Simulation summary

DFT (r2SCAN) predicts that rhombohedral silver tantalate in R3c has a mean Bader effective charge Q<sub>B</sub> of Ag of 0.71 e, a mean Bader effective charge Q<sub>B</sub> of Ta of 3.06 e and a mean Bader effective charge Q<sub>B</sub> of O of -1.26 e.
r2SCAN+rVV10 predicts that Ba2YBi2 in Ibam has a Ba 5d PDOS at E<sub>F</sub> (states/eV/Ba atom) of 0.44, an Y 4d PDOS at E<sub>F</sub> (states/eV/Y atom) of 0.77, a Bi 6s PDOS at E<sub>F</sub> (states/eV/Bi atom) of 0.008 and a Bi 6p PDOS at E<sub>F</sub> (states/eV/Bi atom) of 0.057.
DFT (r2SCAN) gives Mn<sub>2</sub>As (dimanganese arsenide) in P4/nmm an abs. cross section per particle volume (small sphere in water, 400–700 nm) of 15 μm²/μm³ and an abs. cross section per particle volume (small sphere in water, 700–1350 nm) of 4.8 μm²/μm³.
DFT (r2SCAN) predicts that V<sub>4</sub>Au<sub>2</sub>CN in P-3m1 has a lightness in the CIE L*a*b* color space of 83, a CIELAB red-green coordinate a* of -3, a yellowness (b*) of 7 and a metric chroma C*<sub>ab</sub> of 7.
DFT (r2SCAN) predicts that In2AlP3 in I-4m2 has a number of electrons in occupied 5s states per In atom of 1.0, an occupied In 5s band center relative to the valence band maximum of -5.96 eV, a number of electrons in occupied 5p states per In atom of 1.7, a number of electrons in occupied 3p states per Al atom of 1.7, a number of electrons in occupied 3p states per P atom of 3.9 and an occupied P 3p band center relative to the valence band maximum of -2.58 eV.
DFT (r2SCAN) predicts that Y5Sn2Si2 in Cmce has a mean Bader effective charge Q<sub>B</sub> of Y of 1.57 e, a mean Bader effective charge Q<sub>B</sub> of Sn of -1.92 e and a mean Bader effective charge Q<sub>B</sub> of Si of -2.01 e.
DFT (r2SCAN) gives Sc<sub>5</sub>Zr<sub>5</sub>Bi<sub>6</sub> in Amm2 a ρλ figure of merit along the worst transport axis of 39.9 ×10⁻¹⁶ Ω m².
DFT (r2SCAN) gives ZrTiInAl in P4mm an interband ε<sub>2</sub> at 3 eV of 14 and an interband ε<sub>2</sub> at 5 eV of 12.
r2SCAN+rVV10 gives C18H12F4N2S2 in P21/c a mean C Bader volume of 9.7 Å^3, a mean H Bader volume of 6.4 Å^3, a mean N Bader volume of 16.1 Å^3, a mean S Bader volume of 25.5 Å^3 and a mean F Bader volume of 14.7 Å^3.
r2SCAN+U gives Ca6Fe7V3O24 in I-43d a saturation magnetization of 0.12 T. Experiment gives Ca3Fe2(Fe1.5V1.5)O12 (alloy, garnet, Ia-3d) a saturation moment per atom of 0.115 μB (ceramic, extrapolated to 0 K).
DFT (r2SCAN) predicts that Sc<sub>12</sub>Ni<sub>5</sub>Ga in Immm has an interband ε<sub>2</sub> at 3 eV of 12 and an interband ε<sub>2</sub> at 5 eV of 6.7.
DFT (r2SCAN) predicts that La<sub>2</sub>CuAs<sub>3</sub>O in Pnma has a calculated band gap of 0.00 eV.
DFT (r2SCAN) gives ScCoZn<sub>2</sub> in Cmcm an elastic constant C<sub>44</sub> of 52.6 GPa, an elastic constant C<sub>55</sub> of 95.0 GPa and an elastic constant C<sub>66</sub> of 39.7 GPa.
DFT (r2SCAN) gives CaNiSn3 in Cmmm a density of states at the Fermi level of 0.32 per eV per atom.
DFT (r2SCAN) predicts that Ti<sub>2</sub>Mn<sub>2</sub>Ir<sub>2</sub>ZnAl in P-4m2 has a slope of ln(magnetic moment) vs. ln(volume) of 0.82 and an inverse volume compressibility of 165 GPa.
DFT (r2SCAN) gives Ca<sub>2</sub>CuAu<sub>2</sub> in Immm an elastic constant C<sub>11</sub> of 97.1 GPa, an elastic constant C<sub>12</sub> of 78.6 GPa, an elastic constant C<sub>13</sub> of 37.0 GPa, an elastic constant C<sub>22</sub> of 85.8 GPa, an elastic constant C<sub>23</sub> of 47.6 GPa and an elastic constant C<sub>33</sub> of 93.6 GPa.